Calculations on CsScSSe in R3m, no. 160 with DFT (LDA) yield a hole effective mass (harmonic mean over directions) of 0.411 m_e, an arithmetic mean of the Voigt and Reuss shear moduli of 31.72 GPa, a modulus of elasticity (Hill average) of 79.44 GPa, an elastic stiffness c11 of 91.73 GPa and an elastic stiffness c12 of 27.61 GPa.
With DFT-PBEsol, we obtain for CaBi3Fe3TiO12 in R3 (on the lattice of SrBi3Fe3TiO12) a net magnetization of 0.55 Bohr magnetons per atom.
With DFT-PBEsol, we obtain for Mo2As2P in Imm2, no. 44 (ordering with Imm2 symmetry, 10% of pairs unlike) an E_f of -0.33 eV per atom.
Calculations on RhPdIn2 in Fm-3m, no. 225 with HISS yield an average DOS within approximately ±0.2 eV of the Fermi level of 0.367 states/eV per atom, an average v_F of 9.498 10⁵ m/s, an arithmetic mean of the Voigt and Reuss shear moduli of 29.70 GPa, a modulus of elasticity (Hill average) of 83.85 GPa, a ΔE relative to P4/mmm (form 1) of 13.58 meV/atom and a ν (Hill average) of 0.412.
With hybrid DFT (HSE06), we obtain for Ga2STe2 in Imm2, no. 44 (-1.5% biaxial strain parallel to (100)) a lattice parameter a of 4.154 angstrom, a unit-cell edge length b of 11.82 angstrom, a lattice parameter c of 5.828 angstrom, a D_calc of 4.954 g cm⁻³, a ⟨d_NN⟩ of 2.382 angstrom and an ε_⊥ (normal to the (100) plane) of 0.352 %.
Calculations on CoPd7Pt in Imm2, no. 44 (collinear AFM, moments changing sign from one (110) plane to the next) with DFT-PBEsol yield a D_calc of 12.97 g cm⁻³ and a ⟨d_NN⟩ of 2.676 angstrom.
With DFT-PBEsol, we obtain for wurtzite cadmium(II) sulfide (-2% biaxial strain parallel to (10-10)) a lattice parameter c of 6.586 angstrom, a D_calc of 4.920 g cm⁻³, a ⟨d_NN⟩ of 2.511 angstrom, a shortest Cd–neighbor distance in the first coordination shell of 2.511 angstrom, a maximum distance from Cd to its first-shell neighbors of 2.516 angstrom and an ε_⊥ (normal to the (10-10) plane) of 2.300 %. Experiment gives unstrained CdS (hexagonal, P63mc) a density of 4.82 g/cm³ (298 K). Experiment gives unstrained CdS (wurtzite, P63mc) a = 4.14, c = 6.71 Å (300 K).
With PET-OMAD-S (machine-learned potential), we obtain for PbCdSnS3 in P3m1 an atomic volume of 22.9 Å^3/atom.
Calculations on uranium monoarsenide in P63/mmc, no. 194 with PBEsol+SOC yield a theoretical band gap E_g of 0.00 eV. Experiment gives UAs (Fm-3m) a band gap of 0 eV (a metal, no gap).
With DFT-PBEsol, we obtain for InGa4PAs4 in R3m, no. 160 an atomic volume of 23.2 Å^3/atom.
Calculations on Au2CuPbS4 in I-42m, no. 121 with DFT (r2SCAN) yield an average DOS within approximately ±0.2 eV of the Fermi level of 0.589 states/eV per atom.
With MACE-MPA-0+D3(BJ) (machine-learned potential), we obtain for C3H5AuClN in P21/m (at 4 GPa) an atomic volume of 10.7 Å^3/atom.